L12 NbRu₃, tantalum substituting for niobium (TaNb), 1 in every 8 substituted
functional: LDA
D(E) averaged from about 0.4 eV below to about 0.4 eV above EF: 1.113 states/eV per atom

trigonal Ti₃VAl₂C₂ (P-3m1, No. 164)
functional: HSEsol
D(E) averaged from about 0.4 eV below to about 0.4 eV above EF: 0.285 states/eV per atom

NbMo3S7Se (Pm), neutral Mo interstitial, 24-atom cell
functional: rev-vdW-DF2
remark: doubtful: the cells may differ in a second way, such as a distortion that only some of them made, so their differences needn't come from the stated change
D(E) averaged from about 0.4 eV below to about 0.4 eV above EF: 0.247 states/eV per atom

hexagonal TiMo₂TaS₈ (P-6m2, No. 187)
functional: GFN1-xTB (tight binding)
remark: doubtful: it relaxed to a cell whose proportions differ from the given one's by over 8%
D(E) averaged from about 0.4 eV below to about 0.4 eV above EF: 0.458 states/eV per atom
arithmetic mean of the Voigt and Reuss shear moduli: 20.05 GPa
Young's modulus (Voigt–Reuss–Hill average): 53.70 GPa
elastic stiffness coefficient c11: 143.5 GPa
elastic stiffness coefficient c12: 48.66 GPa
elastic stiffness coefficient c13: 14.21 GPa

Ca2Pd3Ag (R-3m), Y substituting for Ca, 12.5% Y
functional: BLYP
D(E) averaged from about 0.4 eV below to about 0.4 eV above EF: 0.403 states/eV per atom

triclinic Ba₂Ru₇O₁₈ (P-1, No. 2), tin substituting for ruthenium (SnRu) (site 4 of 4), 1 in every 7 substituted
functional: PBEsol
D(E) averaged from about 0.4 eV below to about 0.4 eV above EF: 0.572 states/eV per atom
spin polarization around the Fermi energy: -1.87 %
total magnetization of the cell: 0.723 Bohr magnetons
largest atomic spin magnetic moment: 0.455 Bohr magnetons

tetragonal CaMgIn (I4/mmm, No. 139)
functional: HSE06
D(E) averaged from about 0.4 eV below to about 0.4 eV above EF: 0.541 states/eV per atom

cubic Sc₃InS (Pm-3m, No. 221), neutral scandium vacancy (VSc), 40-site supercell
functional: r2SCAN
D(E) averaged from about 0.4 eV below to about 0.4 eV above EF: 0.566 states/eV per atom